{"compound": "SiH2(NEt2)2 adsorbed on hydroxylated monoclinic HfO2(-111), with 2.3 terminal OH and 2.3 bridging OH per nm²", "system": "undissociated, 0.57 molecules/nm²", "method": "RPBE-D3//r²SCAN+rVV10", "remark": "not checked against measurements", "E_slab+ads − E_slab − E_ads,free [eV]": -0.94}
{"compound": "SF4 adsorbed on the amorphous Al2O3 surface carrying 7.2 OH per square nanometre", "system": "undissociated, 0.90 molecules/nm²", "method": "rev-vdW-DF2//r²SCAN+rVV10", "remark": "not checked against measurements; partly dissociated, with a bond stretched by over 18%; one small patch, and a learned potential made the glass; the surface is metastable, as it has a lower form; at best metastable, as a reacted form is lower in r2SCAN+rVV10", "E_slab+ads − E_slab − E_ads,free [eV]": -0.78}
{"compound": "AlMe2Cl adsorbed on Si(100)-(2×1), with one NH2 and one H on each dimer, and every NH2 on the same side of the row", "system": "coverage 0.85 per nm², intact", "method": "RPBE-D3//r²SCAN+rVV10", "remark": "not checked against measurements; counts from the monomer, though the vapour can be largely dimers", "E_slab+ads − E_slab − E_ads,free [eV]": -1.45}
{"compound": "EtOH adsorbed on α-cristobalite SiO2(101) with 4.9 F per nm²", "system": "undissociated, 0.61 molecules/nm²", "method": "RPA+rSE@PBEsol//r²SCAN+rVV10", "remark": "not checked against measurements", "E_slab+ads − E_slab − E_ads,free [eV]": -0.46}